Computed values

Q: What does PET-OMAD-S (machine-learned potential) give for Cu3Au-type PdAu3?
A: The enthalpy of mixing ΔH_mix with respect to pure Fm-3m palladium and Fm-3m gold is -79.92 meV atom⁻¹.